Simulation summary

Within r2SCAN meta-GGA, Ti2V4Au3C3 (space group C2/c) is found to have a resistivity times mean free path along worst axis of 26.3 ×10⁻¹⁶ Ω m².

the thallium tin bromide TlSn2Br5 (space group I4/mcm, no. 140) was studied in r2SCAN+rVV10, where its electrons per atom (filled shells, Tl 6s) equals 2.0, its band centre from the valence band top (filled shells, Tl 6s) equals -3.57 eV, its electrons per atom (filled shells, Tl 6p) equals 0.8, its electrons per atom (filled shells, Sn 5s) equals 1.9, its band centre from the valence band top (filled shells, Sn 5s) equals -4.82 eV and its electrons per atom (filled shells, Sn 5p) equals 1.5.

Within r2SCAN meta-GGA, ordered LiGaSe1.5S0.5 (space group C2, no. 5) is found to have a hole mass (at 12° from a) of 0.41 m_e, a hole mass (along b) of 1.2 m_e and a hole mass (at 12° from the normal to the ab plane) of 2.2 m_e.

Within r2SCAN meta-GGA, TiTa2Mn3 (space group P4/mmm) is found to have a quadrupole coupling size (Ta) of 159 MHz and a highest NQR line (Ta) of 34.1 MHz.

Mn3Ni2O24P6Ti (space group P1, no. 1) was studied in r2SCAN+U, where its elastic constant (C45) equals 0.2 GPa, its elastic constant (C46) equals 15.8 GPa and its elastic constant (C56) equals 0.2 GPa.

Within r2SCAN meta-GGA, FeZn7 intermetallic (space group Fm-3m, no. 225) is found to have an energy of formation of 0.01 eV per atom.

Cr2RuPt9 intermetallic (space group P4/mmm, no. 123) was studied in r2SCAN meta-GGA, where its volume equals 14.9 Å³ per atom.

Within r2SCAN meta-GGA, BaY2In3 (space group P4/mmm) is found to have an electrons per atom (filled shells, Ba 5p) of 5.9, a band centre from the Fermi level (filled shells, Ba 5p) of -14.18 eV, an electrons per atom (filled shells, Y 4d) of 2.1, a band centre from the Fermi level (filled shells, Y 4d) of -2.03 eV, an electrons per atom (filled shells, In 5s) of 1.3 and a band centre from the Fermi level (filled shells, In 5s) of -5.51 eV.

Within r2SCAN+rVV10, O13Te5Y2 (space group P-1, no. 2) is found to have an energy above hull of 5 meV/atom, a cohesive energy of 4.83 eV/atom, a density of 5.64 g/cm³ and a formation energy with spin-orbit coupling of -1.900 eV/atom.

Within r2SCAN meta-GGA, Pd5SnSi (space group P4/mmm) is found to have an interband ε2 (3 eV) of 11 and an interband ε2 (5 eV) of 5.7.

the yttrium indium hafnium selenide Y3In3HfSe8 (space group R-3m, no. 166) was studied in r2SCAN+rVV10, where its band centre from the valence band top (filled shells, Se 4p) equals -3.44 eV.

the sodium strontium uranium sulfide Na2Sr3US6 (space group C2/m, no. 12) was studied in r2SCAN+rVV10, where its sizes of spin moments (with spin-orbit coupling, U) equals 1.80 μB.